{"formula": "Sc4PdZnAl2 intermetallic", "sg": "R-3m, no. 166", "case": "V_{Zn}^{×} defect, relative to the pure elements, supercell of 32 atoms", "xc": "BEEF-vdW", "remark": "doubtful: it includes the strain energy of another functional's geometry", "formation enthalpy [eV]": 1.71}
{"formula": "Ca2Ga4Ge3LaSiY", "sg": "Cm, no. 8", "xc": "r²SCAN", "density of electronic states g(E) within roughly 0.4 eV on either side of the Fermi level [states/eV per atom]": 0.331, "ΔH_mix relative to Ca2LaYGa4Si4 (C2/m) and Ca2LaYGa4Ge4 (C2/m) [meV per atom]": 2.342}
{"formula": "scheelite-type DyO4V", "case": "(001)-oriented surface, d_slab = 5.6 Å", "xc": "r2SCAN+SOC", "remark": "doubtful: it includes the strain energy of another functional's geometry", "surface formation energy [J m-2]": 0.63}
{"formula": "uranium palladium germanide UPd2Ge2", "sg": "I4/mmm, no. 139", "case": "(100)-oriented surface, d_slab = 6.1 Å", "xc": "r²SCAN", "remark": "not the ground state", "workfunction [eV]": 4.16}